Task: estimate the PBEsol result for CsVI3 (space group P63/mmc).
Answer: calculated band gap 0.37 eV

Task: estimate the HSE06@PBE result for GaAlAs2 (space group Cm).
Answer: calculated band gap 1.95 eV

Q: What does r2SCAN give for WMoP2As2 (space group Cm, No. 8)?
A: The calculated band gap is 0.00 eV.

Task: estimate the PBEsol+D3(BJ) result for a sheet of LaLuGeI2 (two layers, turned 180°, I over Lu) (remark: doubtful: the gap is so narrow that the bands may be crossed or inverted).
Answer: calculated band gap 0.07 eV

Q: What does HSE06@PBE give for Na2TaNbO6 (space group Pmm2, No. 25) (1 + 1 superlattice)?
A: The calculated band gap is 4.03 eV.

Q: What does LDA (VWN) give for Mg6O4SeS (space group P-3m1, No. 164) (1 + 1 superlattice)?
A: The calculated band gap is 0.00 eV.

Q: What does LAK give for AgCu2Sn (space group P3m1, No. 156)?
A: The calculated band gap is 0.00 eV.

Task: estimate the r²SCANh result for ordered BaTe0.5Se0.5 (space group P4/mmm, No. 123) (1 + 1 superlattice).
Answer: calculated band gap 2.48 eV

Q: What does optB86b-vdW give for a sheet of WSeTe (two layers, parallel, Te over Se)?
A: The calculated band gap is 0.85 eV.

Q: What does HSEsol give for a freestanding sheet of MoSTe (two layers, turned 180°, S over Mo)?
A: The calculated band gap is 0.35 eV.

Task: estimate the revPBE result for cubic barium stannate.
Answer: calculated band gap 0.51 eV
In the lab, it shows a band gap of 2.99 eV (cubic perovskite, single crystal, 297 K, indirect, optical transmission).

Task: estimate the r2SCAN result for strontium selenite (space group P21/m, No. 11).
Answer: calculated band gap 4.23 eV